We ran DFT-r2SCAN on the (10-10) surface of Y3Au2Ag3 (P-62m) (6.4 Å film) and found that its γ$_{surf}$ is 1.4 J/m^2. When a (100)-oriented Ir$_{3}$CuZn$_{4}$ surface (I4/mmm) (film 8.4 angstroms in thickness) is calculated with SG4 (remark: doubtful: it includes the strain energy of another functional's geometry), the γ$_{surf}$ is 1.9 J/m^2. When the (100) surface of CoCu3Al5 (I-4m2) (6.0 Å film) is calculated with DFT-r2SCAN (remark: doubtful), the γ$_{surf}$ is 1.2 J/m^2. We ran DFT (LDA) on a (100)-oriented TaPt$_{2}$Pd surface (Pmmn) (film 13.6 angstroms in thickness) (remark: doubtful: it includes the strain energy of another functional's geometry) and found that its γ$_{surf}$ is 2.3 J/m^2. We ran PET-OMat-S (machine-learned potential) on a (100)-oriented Ag$_{2}$SnSTe$_{2}$ surface (Cmc2$_{1}$) (film 6.6 angstroms in thickness) and found that its γ$_{surf}$ is 0.1 J/m^2. When a (110)-oriented B19 MoPt surface (film 7.0 angstroms in thickness) is calculated with DFT (LDA) (remark: doubtful: it includes the strain energy of another functional's geometry), the γ$_{surf}$ is 3.3 J/m^2. We ran r2SCAN+rVV10 on the (110) surface of ScFeAl2 (P4/mmm) (4.1 Å film) and found that its γ$_{surf}$ is 1.6 J/m^2. When a (101)-oriented Hf$_{4}$CuZn surface (P4/mcc) (film 5.9 angstroms in thickness) is calculated with PET-OMat-S (machine-learned potential), the γ$_{surf}$ is 1.7 J/m^2. When a (101)-oriented MgZr$_{2}$As$_{2}$ surface (P4/mbm) (film 12.8 angstroms in thickness) is calculated with DFT-PBEsol, the γ$_{surf}$ is 1.7 J/m^2. When the (010) surface of MgHg2S3 (Imm2) (18.4 Å film) is calculated with DFT-PBEsol, the γ$_{surf}$ is 0.3 J/m^2. We ran HISS on a (100)-oriented La$_{4}$SnSe$_{3}$ surface (I4/mmm) (film 15.4 angstroms in thickness) (remark: doubtful: it includes the strain energy of another functional's geometry) and found that its γ$_{surf}$ is 0.5 J/m^2. When the (100) surface of AgTlI2 (I4/mcm) (4.1 Å film) is calculated with DFT-r2SCAN, the γ$_{surf}$ is 0.1 J/m^2. When a (100)-oriented MgHg$_{4}$Se$_{5}$ surface (I$\bar{4}$m2) (film 4.3 angstroms in thickness) is calculated with BEEF-vdW (remark: doubtful: it includes the strain energy of another functional's geometry), the γ$_{surf}$ is 0.2 J/m^2. We ran DFT-PBEsol on a (100)-oriented ZrHgS$_{2}$ surface (C2/c) (film 15.5 angstroms in thickness) and found that its γ$_{surf}$ is 0.3 J/m^2. When a (100)-oriented Sc$_{2}$Cr$_{2}$CSi$_{2}$ surface (C2/m) (film 4.2 angstroms in thickness) is calculated with vdW-DF-cx (remark: doubtful: it includes the strain energy of another functional's geometry), the γ$_{surf}$ is 2.9 J/m^2. When a (110)-oriented FrRbMnF$_{6}$ surface (F$\bar{4}$3m) (film 6.3 angstroms in thickness) is calculated with DFT-HSE06, the γ$_{surf}$ is 0.1 J/m^2. We ran DFT-PBEsol on a (100)-oriented Ba$_{2}$SnBi$_{2}$ surface (P4/mbm) (film 16.8 angstroms in thickness) (remark: doubtful: the reference from which the result counts may be unsound) and found that its γ$_{surf}$ is 0.4 J/m^2. We ran optB88-vdW on the (11-20) surface of YZrCu2Ga2 (P-6m2) (8.5 Å film) (remark: doubtful: it includes the strain energy of another functional's geometry) and found that its γ$_{surf}$ is 1.8 J/m^2. When a (010)-oriented RhNi$_{3}$Si$_{2}$ surface (Pmc2$_{1}$) (film 6.9 angstroms in thickness) is calculated with DFT (LDA) (remark: doubtful: it includes the strain energy of another functional's geometry), the γ$_{surf}$ is 2.8 J/m^2. We ran DFT-HSE06 on a (010)-oriented TaRuSi surface (P2$_{1}$/m) (film 3.7 angstroms in thickness) (remark: doubtful: it includes the strain energy of another functional's geometry) and found that its γ$_{surf}$ is 2.7 J/m^2. When a (001)-oriented Ba$_{2}$P surface (Fd$\bar{3}$m) (film 9.8 angstroms in thickness) is calculated with WC (remark: doubtful: it includes the strain energy of another functional's geometry), the γ$_{surf}$ is 0.5 J/m^2. We ran DFT-HSE06 on a (100)-oriented Li$_{3}$NbO$_{4}$ surface (I4/mmm) (film 8.2 angstroms in thickness) and found that its γ$_{surf}$ is 0.3 J/m^2. We ran DFT-r2SCAN on a (10$\bar{1}$0)-oriented BaLa$_{2}$Se$_{3}$ surface (P$\bar{3}$m1) (film 7.5 angstroms in thickness) and found that its γ$_{surf}$ is 1.1 J/m^2. We ran DFT-r2SCAN on a (010)-oriented BaLaNO surface (Pca2$_{1}$) (film 8.6 angstroms in thickness) and found that its γ$_{surf}$ is 0.4 J/m^2.